Computed values

α-cristobalite SiO<sub>2</sub>(101) with a single-silanol density of 4.9 nm⁻², band of the C-C stretch of CH3 bonded to C (one mode per cell) at the reacting site after the step O-MoCl4* + BEt3 → O-MoEtCl3* + BEt2Cl (earlier: MoCl5 binds at O-H and loses Cl as HCl), 1.6 nm² supercell
functional: r2SCAN+rVV10
remark: such values missed their lab check in r2SCAN+rVV10; the product may have lower forms
harmonic frequency: 980 cm^-1
harmonic frequency of the deuterated isotopologue (D replacing H): 868 cm^-1